{"compound": "unsupported (101) nanosheet comprising 6 cationic layers of t-ZrO2 (P42/nmc)", "system": "indexed on a 3.6 × 3.6 × 5.2 Å cell, with 2 H2O taken up on each face, doped with 1 Ti for Zr per 45 Å² cell, dopants in the outermost cation layer", "method": "one-shot HSE06 on r²SCAN+rVV10 orbitals and geometries", "remark": "not checked against measurements", "energy to dissolve rutile TiO2 in the host and precipitate monoclinic ZrO2 [eV per Ti]": -0.171}